Calculated properties

Ge$_2$SbScSe$_5$ in P3m1, [1-100] axis strained uniaxially by -1.5% by rev-vdW-DF2 -> length of lattice vector a 3.920 Å, unit-cell edge length c 16.05 Å, ρ$_{calc}$ 5.444 g/cc, average nearest-neighbor distance 2.725 Å, shortest Ge nearest-neighbour distance 2.726 Å, longest Ge–X distance (X = first-shell neighbor) 2.898 Å